compound, case, theory, remark, isotropic ¹¹⁵In HFCC [MHz], principal value of A(¹¹⁵In) with the smallest magnitude [MHz], ¹¹⁵In HFCC (intermediate-magnitude principal component) [MHz], principal hyperfine parameter Aii of ¹¹⁵In (largest in magnitude) [MHz]
amorphous InGaZnO4 of low density (5.53 g/cm³), "In atom (neighbours O at 2.05, 2.07, 2.18, 2.19 and 2.32 Å; nearest metal Ga at 3.22 Å; 7.83 Å from the defect) at an O vacancy (charge +1; the missing O was bonded to 1 Ga and 2 Zn; nearest metals Ga at 1.8 Å, Zn at 1.9 Å, Zn at 2.2 Å, Zn at 3.2 Å and Zn at 3.5 Å)", LAK on r²SCAN geometries, not checked against measurements; a learned potential made the glass; the isotropic part lacks core polarization; this form is never the stable one in HSE06, 153, 150, 150, 159